At the rev-vdW-DF2 level, the reaction RhF6* + Al* → RhF5* + AlF* on Rh(111) precovered with 11.9 Al per nm² (1.01 nm² cell) (remark: this method missed its lab check on clean surfaces' barriers; the search may have missed a lower arrangement of the layer; the saddle is mainly another motion than the bond's breaking; further bonds break past the saddle) shows a ΔETS relative to the clean surface (gas-phase reference for both) of -3.89 eV. According to PBEsol ΔSCF on r²SCAN+rVV10 geometries, a Ga atom (bonded to 3 C, and to O of the surface) of intact adsorbed GaMe3 on F/a-HfO2 at 6.7 F atoms nm⁻² (adsorbed at a surface density of 0.84 × 10¹⁴ per cm²) (remark: its lab check passed, but had no case like this; one small patch, and a learned potential made the glass; the surface is metastable, as it has a lower form; its calibration, in a metal, may not carry over) has a Ga 2p3/2 BE (vs. E_vac of the adsorbate-free surface, one-point calibration to experiment) of 1122.23 eV.